Compound; Symmetry; System; Theory; Remark; Result
gaseous Al(AsH3); -; name: (arsine)aluminium; ωB97M-V without VV10//ωB97X-D3(BJ); not checked against measurements; rotationally averaged electronic polarisability in the static limit 16.5 Å^3
INT2 for Ge–Si bond cleavage in Ge(SiH₃)(OH)₂-SiH₃ (SiGe cluster model) by aqueous HF₂⁻; -; "3 further explicit waters, etchant at 1 mol/L, associative path; at this point: with the bond broken and a new group on the center"; B3LYP-D4/C-PCM; -; "Ge–Si(leaving group) distance 3.944 Å; new Ge–F bond length 1.791 Å; ∠(new bond, bond to LG) 148 °"
attack of HF₂⁻(aq) that breaks the Hf–O bond of HfF₃-OSi(OH)₃ (a cluster representing hafnium silicate); -; 3 further explicit waters, etchant at 1 mol/L, a path on which the metal first binds the new group; ωB97M-V/SMD//B3LYP-D4; "this method missed its lab check; includes the metal's uptake of water; the metal may hold too few waters; forms with a further bridge, which can be much lower, were left out"; electronic energy of the product complex relative to the isolated reactants -222.3 kJ mol⁻¹
OH adsorbed on α-cristobalite SiO2(101) with 4.9 single silanols per nm²; -; coverage 0.61 per nm², intact; HSE06-D3//r2SCAN+rVV10; the same calculation in r2SCAN+rVV10 missed its lab check; electronic adsorption energy ΔE_ads, exothermic negative -0.53 eV
the gas-phase dissociative electron attachment e⁻ + OH → O + H⁻; -; -; ωB97M-V//ωB97X-D3(BJ); not checked against measurements; 0 K thermochemical limit for the reaction 3.62 eV
gas-phase reaction PtMe2(cod) + NH3 → PtMe(NH2)(cod) + CH4; -; cod: 1,5-cyclooctadiene; r2SCAN-D4//PBE0-D3(BJ); not checked against measurements; reaction enthalpy at 298 K -23.2 kJ mol⁻¹
NH₃(ads) → NH₂(ads) + H(ads) on the Ru(0001) surface; -; -; optB88-vdW//rev-vdW-DF2; the same calculation in rev-vdW-DF2 missed its lab check; "Ea from the adsorbed reactant 1.27 eV; ETS − E(gas-phase reactant) 0.10 eV"
wurtzite ZnO; -; fluorine replacing oxygen paired with the oxygen vacancy, charge +1, atom: Zn with 2 O at 1.97 Å, 1 F at 2.32 Å and 1 Zn at 2.69 Å, 1.6 Å from the defect; HSE06 ΔSCF on r2SCAN geometries; such values missed their lab check, which had only other elements; binding-energy shift of the Zn 2p photoemission peak from its position in the defect-free material 1.32 eV
bare Mo(110); -; "O atom (in C5O5W; bonded to C; one of 2 alike) of the adsorbed product of the step W(CO)6 → W(CO)5* + CO*, coverage 0.89 per nm²"; r2SCAN ΔSCF on r2SCAN+rVV10 geometries; "its lab check passed, but had no case like this; the product may have lower forms"; O 1s core-electron binding energy (CEBE) from EF on a scale anchored to one measured line 532.44 eV
O2 on Te's site in free-standing monolayer 2H-MoTe2; -; -; dielectric-dependent range-separated hybrid r2SCAN; such values missed their lab check; "trap level Et − Ev (0/+1) 0.10 eV; trap depth Ec − Et (0/+1) 1.80 eV; (+1/0) charge transition level relative to the vacuum level -5.30 eV; trap level Et − Ev (-1/0) 1.63 eV; trap depth Ec − Et (-1/0) 0.28 eV; (0/-1) charge transition level relative to the vacuum level -3.77 eV"
sphalerite ZnTe; -; hydrogen interstitial, in its lowest form at each charge; HSE06; not checked against measurements; "trap level Et − Ev (-1/+1) 1.18 eV; pressure derivative of the (+1/-1) level position above the valence-band maximum -45 meV/GPa; d[EC − ε(+1/-1)]/dP 155 meV/GPa"
the gas-phase dissociative electron attachment e⁻ + Hf(SiCl3)Cl3 → HfCl3 + SiCl3⁻; -; -; PBE0-D3(BJ)//ωB97X-D3(BJ); not checked against measurements; 0 K thermochemical limit for the reaction -0.07 eV
pair of neutral S and Ga atoms in vacuum; -; lowest electronic state found, head-on collision, by centre-of-mass energy; scalar-relativistic CCSD(T); not checked against measurements; "distance of closest approach at 1000 eV 0.4953 Å; distance of closest approach at 3000 eV 0.3284 Å"
gaseous La(SiH3)Cl2; -; -; PBE0-D3(BJ); -; "molecular dipole 4.92 D; E(HOMO) -6.45 eV; calculated frontier orbital energy gap 3.92 eV; ZPE 63.9 kJ mol⁻¹; S°(298 K) 399 J/(mol K); harmonic frequency of the strongest IR band 836 cm⁻¹"
4H-SiC(0001) with H on all other sites; -; "reaction BH2* → BH* + H* (decomposition of an adsorbed fragment; the group's H moves to a surface Si atom that is two bonds from its site) at two neighbouring top atoms (Si-BH2 and bare Si), 0.98 nm² cell"; transition-state theory on ωB97M-V//r2SCAN+rVV10 with a CCSD(T) cluster correction; r2SCAN+rVV10 missed its lab check on barriers; "log10(k/s⁻¹) at 1100 °C 10.0; log10(k/s⁻¹) at 1350 °C 10.4; log10(k/s⁻¹) at 1600 °C 10.7"
hydrogen-passivated Si(100)-2×1 surface with a single H on every dimer atom; -; O atom (bonded to 2 Si of the surface) of reacted RuO4 (split into O2Ru (on Si) and 2 × O (on Si)), coverage 0.85 per nm²; HSE06 ΔSCF on r2SCAN+rVV10 geometries; "its lab check passed, but had no case like this; other products may be lower"; O 1s core-electron binding energy (CEBE) from the adsorbate-free substrate's vacuum level on a scale anchored to one measured line 535.74 eV
HCl adsorbed on Si-terminated IrSi(011) (axes b < a < c); -; -; rev-vdW-DF2; this method missed its lab check; adsorbate binding energy (negative = attractive) -0.34 eV
a-In-Ga-O (cation ratio In:Ga = 2:1); -; "O atom (bonded to 3 In and 1 Ga; 3.86 Å from the defect) at an O vacancy (charge 0; the missing O was bonded to 2 In and 1 Ga; nearest metals In at 1.5 Å, In at 1.8 Å, Ga at 1.9 Å, Ga at 3.5 Å and In at 3.6 Å)"; LAK on r2SCAN geometries; "such values missed their lab check; a learned potential made the glass"; ¹⁷O quadrupole coupling C_Q (eQV_zz/h) 2.92 MHz
hexagonal niobium boride NbB₂; P6/mmm; Cuᵢ migration; RPBE on r2SCAN geometries; not checked against measurements; "migration barrier within the (001) plane 2.74 eV; barrier to long-range 3D migration 2.85 eV; solution energy at the highest saddle point, relative to bulk Cu 8.79 eV; relative energy of the true interstitial configuration, referenced to the most stable configuration with the atom on a host site 2.59 eV; diffusion barrier between interstitial sites, excluding paths that rest on a host atom's site 0.16 eV"
amorphous InGaZnO4 (cooled at 270 K/ps); -; "O atom (neighbours Ga at 1.94 Å (which has 4 O), Zn at 2.03 Å (5 O), Ga at 2.04 Å (5 O), Zn at 2.07 Å (4 O); 2.33 Å from the defect) at interstitial H (charge 0; as H on metal; nearest metals Zn at 1.7 Å, In at 2.1 Å, Ga at 2.7 Å, Zn at 2.8 Å and Ga at 3.0 Å)"; LAK on r2SCAN geometries; "a learned potential made the glass; the structure isn't a minimum in HSE06; this form is never the stable one in HSE06"; "isotropic hyperfine interaction constant of the ¹⁷O nucleus -34.3 MHz; ¹⁷O hyperfine principal value (smallest in magnitude) -12.9 MHz; ¹⁷O hyperfine tensor eigenvalue of second-largest magnitude -13.1 MHz; ¹⁷O HFC tensor principal value of greatest magnitude -76.9 MHz"
N(CH₃)₂ adlayer on Si-terminated NbSi₂(101̄2); -; 1.53 nm² cell; r2SCAN+rVV10//rev-vdW-DF2; "not checked against measurements; the surface itself rearranges"; "ΔEf per adsorbate at θ = 4.6 nm⁻² (ref. CH₄(g), NH₃(g), H₂(g)) 1.25 eV; ΔEf per adsorbate at θ = 5.2 nm⁻² (ref. CH₄(g), NH₃(g), H₂(g)) 1.41 eV; ΔEf per adsorbate at θ = 5.9 nm⁻² (ref. CH₄(g), NH₃(g), H₂(g)) 1.59 eV"
2H-WS₂; P6₃/mmc; carbon replacing sulfur, 2H polytype, at the measured lattice, charge -2, atom: S with 3 W at 2.42 to 2.43 Å and 1 C at 2.80 Å, 2.8 Å from the defect; HSE06 ΔSCF on r2SCAN geometries; such values missed their lab check, which had only other elements; binding-energy shift of the S 2p photoemission peak from its position in the defect-free material -1.30 eV
cubic Cu; Fm3̄m; pair of substitutional silver (replacing copper) and interstitial oxygen atoms, 108-site supercell; RPBE on rescaled r2SCAN geometries; "not checked against measurements; only an order of magnitude, with no vibrational entropy"; "equilibrium log₁₀[c_pair/(c1 c2)] in dilute solution at 100 °C (c1 and c2 for unpaired atoms, all concentrations per host atom) 2.4; equilibrium log₁₀[c_pair/(c1 c2)] in dilute solution at 400 °C (c1 and c2 for unpaired atoms, all concentrations per host atom) 1.9"
the gas-phase reaction HfCl4 + Si(OH)(CH3)(OSiH3)2 → Hf(OSi(CH3)(OSiH3)2)Cl3 + HCl; -; "second reactant: a molecular model of a silanol beside a methyl; surface modeled: a low-k organosilicate"; transition-state theory with Eckart tunneling on PBE0-D3(BJ)//ωB97X-D3(BJ); "not checked against measurements; another of the model's groups binds in the highest saddle, which may lie too low; overstated, as the saddle lies below the reactants"; "log10 of the bimolecular rate constant in cm³/(molecule·s) at 100 °C (high-pressure limit) -13.2; log10 of the bimolecular rate constant in cm³/(molecule·s) at 200 °C (high-pressure limit) -13.9; log10 of the bimolecular rate constant in cm³/(molecule·s) at 300 °C (high-pressure limit) -14.3; log10 of the bimolecular rate constant in cm³/(molecule·s) at 400 °C (high-pressure limit) -14.6"